DFT results

Calculations on a neutral Ir vacancy (next to 10 Ir and 2 Nb) in NbIr8 (I4/mmm) (27-atom cell) with DFT-r2SCAN yield a mean outward shift of the defect site's first shell of neighbours of -0.004 Å and a largest shift of a host atom of 0.052 Å.
Calculations on the (11-20) GaPtBa2 surface (R3m) (4.5-Å-thick slab) with r2SCAN+D3(BJ)-ATM yield a density of states within about 0.2 eV of the Fermi level of 0.669 states/eV per atom.
Calculations on Zr3PdAu2Zn3 (P-62m) with DFT-PBEsol (remark: without LO-TO splitting) yield a highest zone-center phonon of 215 cm-1.
Calculations on Bi2MnMgS4Br2 (C2/m) with PBEsol+U (remark: not the ground state) yield a largest spin moment on one atom of 4.560 μB.
Calculations on Rh3Hf2Y (P4/mmm) with DFT-HSE06 (remark: doubtful: it includes the strain energy of another functional's geometry) yield a formation energy of -1.05 eV/atom.
Calculations on a neutral V vacancy in Hf3VC4 (Pm-3m) (32-atom cell) with DFT-HSE06 yield a density of states within about 0.4 eV of the Fermi level of 0.198 states/eV per atom.
Calculations on NiMnSTe (R3m) with rVV10 yield a magnetic moment of 0.86 μB/atom.
Calculations on the (10-10) Ga3In2NiY3 surface (P-62m) (18.4-Å-thick slab) with DFT-r2SCAN yield a mean distance to the nearest neighbour of 2.734 Å, a distance between the film's outermost nuclei of 17.09 Å and a shortest distance between two atoms of 2.602 Å.